Calculated properties

CdRh2La2 [P4/mbm, tetragonal]
functional: r2SCAN+rVV10
atomic volume: 22.9 Å3/atom

GaOF [Pmn21]
functional: r2SCAN+D4
magnetic moment per atom: 0.00 μB/atom

SnIn4 [P-3m1, trigonal]
functional: r2SCAN+rVV10
magnetic moment per atom: 0.00 μB/atom

FeTlF4 [P4/mmm, tetragonal]
functional: r²SCAN
atomic volume: 16.0 Å3/atom